N on O's site near the interface of amorphous SiO2 on amorphous InGaZnO4, 1.3 Å into the amorphous SiO2 from interface 1 by HISS (remark: one site in one model; the same calculation in HSE06 missed its lab check) -> transition level above valence band of amorphous InGaZnO4 (+1/0) 1.35 eV, transition level above valence band of amorphous InGaZnO4 (0/-1) 2.47 eV
HI on CH2CHCH2/Rh(111) at a precoverage of 3.0 CH2CHCH2/nm², slab cell with a surface area of 1.01 nm² by optB88-vdW//rev-vdW-DF2 (remark: the same calculation in rev-vdW-DF2 missed its lab check on clean surfaces; an adsorbed state may be short-lived) -> adsorption energy (negative if bound) -0.63 eV, change in adsorption energy from the clean surface (positive if weaker) 0.13 eV